DFT results

## Ta2MoN3 (Pmc21), (010) surface, 8.9 Å film
DFT-HSE06 results
density of states within about 0.2 eV of the Fermi level: 0.464 states/eV per atom

## ZrTi3Se8 (R-3m)
DFT (LDA) results
remark: doubtful: it includes the strain energy of another functional's geometry
energy of formation: -1.16 eV/atom

## HfZrS2Se2 (P2/m), Bi substituting for Se (next to 3 Zr), 1 in 8
r2SCAN+rVV10 results
remark: doubtful
substitution energy: 2.87 eV

## D022 NbAl3 (I4/mmm), Sn substituting for Al (site 2 of 2), 1 in 27
DFT-r2SCAN results
lattice constant a: 3.847 Å
lattice constant c: 8.594 Å
mean distance from the doped site to its 12 nearest neighbours: 2.887 Å
change in volume per atom: 1.169 %

## BaF5ISn2 (No. 51), neutral F vacancy (site 2 of 3), relative to the pure elements, supercell of 36 atoms
DFT-PBEsol results
defect formation energy: 4.99 eV

## TiAuAl (P-6m2), (11-20) surface, 8.7 Å film
PET-OMat-S (machine-learned potential) results
surface energy: 1.51 J/m2

## Ir4La3P4 (No. 71), neutral La interstitial, relative to the pure elements, supercell of 33 atoms
MACE-MPA-0 (machine-learned potential) results
defect formation energy: 4.41 eV

## Sr2FeTaO6, (010) film, about 11 Å thick, with Se for the outermost O
DFT-PBEsol results
work function: 5.49 eV

## Hf5Ir3 (No. 193), Ti atom occupying a Hf lattice site (8-fold site), 1 in every 20 substituted
DFT-PBEsol results
density of states within about 0.4 eV of the Fermi level: 0.859 states/eV per atom

## AgAu4In (C2)
SevenNet-l3i5 (machine-learned potential) results
bulk modulus: 103 GPa

## GaHfS (No. 129), neutral Ga antisite on the S site, relative to the pure elements, supercell of 24 atoms
DFT-HSE06 results
remark: doubtful: it includes the strain energy of another functional's geometry
defect formation energy: 2.93 eV

## As3In5P2(100) slab (No. 119), d_slab = 6.4 Å
DFT (LDA) results
ionization energy: 5.20 eV

## STeW (No. 186), nanosheet, 2-layer
optB88-vdW results
cleavage energy: 0.59 J/m2

## Cd3Ce (No. 139)
PBEsol+SOC results
density of states within about 0.4 eV of the Fermi level: 2.139 states/eV per atom
largest spin moment on one atom: 0.693 μB
largest orbital moment on one atom, in size: 0.784 μB

## KSbSr(11-20) slab (No. 194), d_slab = 11.5 Å
WC results
remark: doubtful: it includes the strain energy of another functional's geometry
surface energy: 0.49 J/m2

## Mg2ScZn(110) slab (No. 99), d_slab = 8.9 Å
HSEsol results
work function: 3.68 eV

## Ca2LiNSe (No. 123), neutral N vacancy, supercell of 40 atoms
DFT-HSE06 results
calculated widest gap near the Fermi level: 0.954 eV
calculated gap between filled and empty levels: 0.000 eV

## B4TeSe3S4 (P1)
DFT (LDA) results
remark: doubtful: the cell and its end members may not have kept one structure
energy of mixing from BSeS and BTeS in the P-1 structure: 6.505 meV/atom

## TaPd6Te (P4/mmm), Cu substituting for Pd (next to 8 Pd and 4 Ta), 1 in 24
SevenNet-l3i5 (machine-learned potential) results
substitution energy: 0.37 eV

## Fe3Si4(001) slab (No. 12), d_slab = 13.3 Å
DFT-PBEsol results
surface energy: 1.91 J/m2

## Al2Ga3Sb3Se3 (Pmm2)
DFT-r2SCAN results
volume: 28.3 Å³/atom

## Cl3Li2Tl, (010)-oriented film, ~8 Å thick, indexed on the ordered crystal's axes, outermost Tl replaced by Rb
TASK results
ionization energy: 6.28 eV

## Ga4Y3Zn2 (No. 12), Hf atom occupying an Y lattice site (site 2 of 2), 1 in every 9 substituted
DFT-PBEsol results
substitution energy: 0.75 eV

## Mg4SSe4Zn (No. 1)
SCAN0 results
onset of strong absorption (10 per μm): 5.449 eV
reflectance at 589 nm: 12.25 %
refractive index at 589 nm: 2.077
extinction coefficient at 589 nm: 0.000
refractive index at 193 nm: 2.938
extinction coefficient at 193 nm: 0.928

## O6TaTiV2 (No. 146), neutral Li in an interstitial position, relative to the pure elements, supercell of 40 atoms
DFT (LDA) results
remark: doubtful: it includes the strain energy of another functional's geometry
defect formation energy: -0.97 eV

## PtSSe3Zr (No. 8), nanosheet, 2-layer
rVV10 results
mean electron mass: 0.42 m_e

## AlAs4Ga2In (No. 121), neutral Al vacancy, relative to the pure elements, supercell of 32 atoms
DFT-PBEsol results
defect formation energy: 3.38 eV

## ZnCuS2 (P-4m2)
PBEsol+D3(BJ) results
remark: doubtful: the average over energy may be far from the value at the Fermi level itself, and can even change the other way
density of states within about 0.4 eV of the Fermi level: 0.553 states/eV per atom

## CsSnSb (P63mc)
DFT-HSE06 results
calculated smallest direct gap: 0.611 eV

## AgF5K(100) slab (No. 12), d_slab = 8.5 Å
DFT-HSE06 results
remark: doubtful: it includes the strain energy of another functional's geometry
surface energy: 0.08 J/m2

## CoIn3Mg (No. 221)
DFT-PBEsol results
elastic constant C44: 0.99 GPa
Poisson's ratio (Hill average): 0.384

## AgSn5Sr2 (No. 107), neutral Sn vacancy (8-fold site), supercell of 32 atoms
DFT-HSE06 results
density of states within about 0.4 eV of the Fermi level: 0.352 states/eV per atom